DFT results

| crystal | symmetry | theory | result |
|---|---|---|---|
| trigonal Sn₄AsTe₇ | P-3m1 | r2SCAN+rVV10 | tin 5s occupation number per atom 1.7; E_F-referenced center of mass of the occupied Sn 5s partial DOS -6.73 eV; tin 5p occupation number per atom 2.2; E_F-referenced center of mass of the occupied Sn 5p partial DOS -4.06 eV; arsenic 4s occupation number per atom 1.9; E_F-referenced center of mass of the occupied As 4s partial DOS -10.66 eV |
| orthorhombic LaPtSn₂ | Cmcm | r2SCAN meta-GGA | lanthanum 5d occupation number per atom 2.2; E_F-referenced center of mass of the occupied La 5d partial DOS -2.53 eV; lanthanum 4f occupation number per atom 0.2; E_F-referenced center of mass of the occupied La 4f partial DOS -1.77 eV; platinum 5d occupation number per atom 9.0; E_F-referenced center of mass of the occupied Pt 5d partial DOS -3.76 eV |
| triclinic C₃H₁₂NNaO₈P₂ | P-1 | r2SCAN+rVV10 | nitrogen 2p occupation number per atom 3.8; N 2p-band center vs. VBM (occupied states) -7.43 eV; hydrogen 1s occupation number per atom 0.5; H 1s-band center vs. VBM (occupied states) -6.40 eV |
| NdCdTl | P63/mmc | r2SCAN meta-GGA | neodymium 5d occupation number per atom 2.3; E_F-referenced center of mass of the occupied Nd 5d partial DOS -1.81 eV; cadmium 4d occupation number per atom 9.9; E_F-referenced center of mass of the occupied Cd 4d partial DOS -9.19 eV; thallium 6s occupation number per atom 1.4; E_F-referenced center of mass of the occupied Tl 6s partial DOS -6.97 eV |